First-principles data

DFT-PBEsol run on cubic PtTe2 in Pa-3, neutral tellurium vacancy defect, 24-atom cell, Pt-rich growth conditions (remark: doubtful) finished: defect formation enthalpy ΔHf = 1.29 eV
DFT-PBEsol run on orthorhombic Fe5Al2Si in Fmmm, neutral silicon-on-iron antisite (14-fold site), 32-site supercell, all Δμ = 0 relative to the elemental phases finished: defect formation enthalpy ΔHf = 1.34 eV